At the r²SCAN level, CdIrSr2 (space group Cm) (+1.5% biaxial strain in the (001) plane) (remark: without LO-TO splitting) shows an ω_max(Γ) of 165 cm-1.
At the r²SCAN level, MoTaNb2 (space group Pmmm) (remark: without LO-TO splitting) shows an ω_max(Γ) of 235 cm-1.
According to optB88-vdW, InScLiCa (space group F-43m) (remark: without LO-TO splitting) has an ω_max(Γ) of 271 cm-1.
At the r²SCAN level, GeSi6C (space group P3m1) (remark: without LO-TO splitting) shows an ω_max(Γ) of 645 cm-1.
According to LDA, Co2CaSi2N (space group I4/mmm) (remark: without LO-TO splitting) has an ω_max(Γ) of 985 cm-1.
At the MACE-MPA-0 (machine-learned potential) level, GaLaLi2O4 (space group I-42m) (remark: without LO-TO splitting) shows an ω_max(Γ) of 588 cm-1.
According to MACE-MPA-0 (machine-learned potential), Ga2In2BN5 (space group Imm2) (remark: without LO-TO splitting) has an ω_max(Γ) of 885 cm-1.
At the r²SCAN level, SrLiNaSiO4 (space group I-4) (-3% biaxial strain in the (001) plane, other dimensions held) (remark: without LO-TO splitting) shows an ω_max(Γ) of 914 cm-1.